Calculated properties

crystal & symmetry & case & functional & principal ¹³C hyperfine value (smallest in size) [MHz] & principal ¹³C hyperfine value (middle in size) [MHz] & principal ¹³C hyperfine value (largest in size) [MHz] & core-polarization part of the isotropic ¹³C hyperfine coupling [MHz] \\
\hline
4H-SiC & P63mc & B on Si's site next to Ga on Si's site, 4H polytype, charge -1, spin 1/2, on the hexagonal site of Si and the hexagonal site of Si, about C1 symmetry, nucleus: C with 4 Si at 1.88 to 1.89 Å, 2.96 Å from the atom with the most spin & hybrid DFT (HSE06) & 1.49 & 1.71 & 22.2 & -7.69 \\
cubic diamond (C) & - & Fe_C center, charge -1, spin 1/2, about C3v symmetry, nucleus: C with 3 C at 1.49 to 1.52 Å and 1 Fe at 1.75 Å, 1.75 Å from the atom with the most spin, mean of 3 alike & hybrid DFT (HSE06) & -15.1 & -17.6 & -17.7 & 2.40 \\